Simulation summary

RhSi [Pnma, orthorhombic], palladium impurity atoms dissolved, chemical potentials bounded by the elemental phases or spontaneous vacancy formation, competing compounds not considered | RPBE on r2SCAN geometries (remark: the same calculation in r2SCAN missed its lab check; this route is in doubt) | equilibrium activation energy Q for diffusion via Rh vacancies in the Rh-rich limit, measured from its lowest-energy site: 5.29 eV | Q (V_Rh mechanism, equilibrium, Si-rich, from the most stable site): 3.71 eV